First-principles data

FeCo₃ (Pm3̄m) by r2SCAN+rVV10 (remark: doubtful) → average vF 4.834 10⁵ m/s
Sr₂TiSnO₆ (I4/m), +3% uniaxial deformation along [110] by HSE03 → calculated minimum vertical band gap 4.022 eV